Computed values

ωB97M-V/SMD//B3LYP-D4 with no outer waters predicts that Ge(H3SiO4)2(OH)4²⁻ (aq) (octahedral, singlet, ligand bound by 2 O, protonated at O ×6; ligand, in any protonation state: silicate) has a minimum Wiberg bond index between Ge and the ligand's O atoms of 0.47, a highest Wiberg bond order from Ge to the ligand's O of 0.52, a min. Ge–O(hydroxo) Wiberg bond order (WBO) of 0.53 and a max Wiberg BO for Ge–hydroxo bonds of 0.59.